DFT results

## RuCoAl in F-43m, neutral Al<sub>Co</sub>, 24-atom supercell, referenced to the pure elements
DFT (PBEsol) results
energy of formation: -1.41 eV

## ordered AlP<sub>0.5</sub>Sb<sub>0.5</sub> in Cm, Se<sub>P</sub> (site 1 of 3), 11.1% Se-doped
DFT (r2SCAN) results
length of lattice vector a: 13.62 angstrom
b: 4.142 angstrom
c: 11.62 angstrom
average distance from the impurity site to the 4 nearest atoms: 2.594 angstrom
change in average atomic volume: 0.481 %

## YZnRhGe<sub>2</sub>(100) surface in I-4m2, 8.0 Å thick film
hybrid DFT (HSE06) results
theoretical band-gap energy: 0.00 eV

## PdRhSe<sub>3</sub>(10-10) surface in R-3, 7.3 Å thick film
DFT (r2SCAN) results
electron work function: 5.21 eV

## NbRu<sub>2</sub>Fe in P4/mmm
DFT (PBEsol) results
remark: without LO-TO splitting
ω<sub>max</sub>(Γ): 244 1/cm

## Rh<sub>2</sub>AgSn<sub>4</sub> in R-3m
DFT (PBEsol) results
bulk modulus K: 104 GPa

## RhNiCu<sub>2</sub> in R-3m
DFT (r2SCAN) results
net magnetization: 0.23 μ_B/atom

## ilmenite-type calcium stannate, Nb<sub>Sn</sub>, 1 out of 8
PBEsol+DMFT results
long-time d-shell moment in the paramagnet (maximum over sites): 0.854 Bohr magnetons
highest instantaneous on-site magnetic moment of the d electrons: 1.469 Bohr magnetons

## Pt<sub>10</sub>LiPdAg<sub>4</sub> in Cmmm
PET-OMat-S (machine-learned potential) results
cell volume per atom: 15.8 Å3/atom

## RbAu3Si in R3m, (11-20) surface, 10.2 Å film
DFT (PBEsol) results
⟨d<sub>NN</sub>⟩: 2.582 angstrom
distance between the top and bottom atomic planes of the slab: 10.46 angstrom
closest atom–atom distance: 2.337 angstrom

## Fe<sub>4</sub>RhPt in F-43m
HISS results
remark: doubtful: the cells may be in different spin or electronic states, so their differences needn't come from the stated change
average DOS within approximately ±0.4 eV of the Fermi level: 0.469 states/eV per atom
spin polarization around the Fermi energy: -56.82 %

## Sc<sub>3</sub>AuGa<sub>2</sub>(110) surface in P4/mmm, 7.2 Å thick film
hybrid DFT (HSE06) results
theoretical band-gap energy: 0.00 eV

## platinum digermanide(311) surface in Fm-3m, 9.0 Å thick film
optB88-vdW results
surface energy σ: 0.92 J m⁻²

## dititanium carbide in I4<sub>1</sub>/amd, Zn<sub>Ti</sub>, 1 out of 16
DFT (PBEsol) results
substitution energy: 2.50 eV

## CrAlSe3 in Cmc21, sheet, 2 layers
PBEsol+DMFT results
long-time d-shell moment in the paramagnet (maximum over sites): 3.258 Bohr magnetons
highest instantaneous on-site magnetic moment of the d electrons: 3.454 Bohr magnetons

## Mg<sub>3</sub>Ag<sub>3</sub>Zn<sub>2</sub>(100) surface in Immm, 8.3 Å thick film
hybrid DFT (HSE06) results
remark: doubtful: it includes the strain energy of another functional's geometry
surface energy σ: 0.98 J m⁻²

## lithium zirconate(010) surface in Cmmm, 9.5 Å thick film
DFT (PBEsol) results
surface energy σ: 0.59 J m⁻²

## MoTlOCl4 in C2, sheet, 1 layer
rVV10 results
conduction band minimum below the vacuum level: 5.69 eV

## BaMg<sub>2</sub>Ag<sub>4</sub> in I4/mmm, neutral Mg<sub>Ag</sub>, supercell size: 28 atoms
r2SCAN+D3(BJ) results
average DOS within approximately ±0.4 eV of the Fermi level: 0.377 states/eV per atom

## Ba<sub>2</sub>PdPH in P2<sub>1</sub>/m
hybrid DFT (HSE06) results
length of lattice vector a: 6.915 angstrom
b: 4.460 angstrom
c: 8.719 angstrom
calculated density: 5.365 g/cm³
⟨d<sub>NN</sub>⟩: 2.387 angstrom
conventional-cell β: 108.1 °

## pyrochlore-type scandium disilicate, La<sub>Sc</sub>, 1 out of 8
DFT (PBEsol) results
substitution energy: 1.36 eV

## SrV2P4O14 in P-1
DFT (PBEsol) results
maximum local spin moment: 1.621 Bohr magnetons

## TiNi2Al5 in P2/m
HISS results
average DOS within approximately ±0.4 eV of the Fermi level: 0.371 states/eV per atom

## BaSrAu<sub>2</sub>Sn<sub>2</sub> in Imm2
DFT (PBEsol) results
calculated density: 8.203 g/cm³
⟨d<sub>NN</sub>⟩: 2.977 angstrom
length of lattice vector a: 4.713 angstrom
b: 17.95 angstrom
c: 8.198 angstrom
average distance from Ba to its 12 nearest neighbors: 3.542 angstrom

## Y<sub>2</sub>HfGa<sub>2</sub>, slab cut parallel to the (100) plane, ~14 Å thick, indexed on the ordered crystal's axes, outermost Ga replaced by Pb
HSE03 results
average DOS within approximately ±0.2 eV of the Fermi level: 0.874 states/eV per atom

## KLi2As in Pmmn
hybrid DFT (HSE06) results
formation energy: -0.68 eV atom⁻¹

## TaAsTe(100) surface in Immm, 3.6 Å thick film
vdW-DF-C09 results
remark: doubtful: it includes the strain energy of another functional's geometry
surface energy σ: 1.22 J m⁻²

## Sc<sub>4</sub>Au<sub>2</sub>CuGa in R-3m
hybrid DFT (HSE06) results
remark: doubtful: it includes the strain energy of another functional's geometry
formation energy: -0.67 eV atom⁻¹

## Co<sub>2</sub>PdNiGe<sub>8</sub> in C2
PET-OMat-S (machine-learned potential) results
formation energy: -0.17 eV atom⁻¹

## TiCr<sub>2</sub>MnO<sub>8</sub> in Cm
DFT (PBEsol) results
cell volume per atom: 11.0 Å3/atom

## CaCu<sub>2</sub>S<sub>2</sub>(11-20) surface in P-3m1, 11.5 Å thick film
EV93 results
conduction band minimum below the vacuum level: 2.25 eV

## Ti<sub>8</sub>O<sub>15</sub> in P-1, N<sub>O</sub> (site 14 of 15), 1 out of 30
DFT (r2SCAN) results
substitution energy: 3.03 eV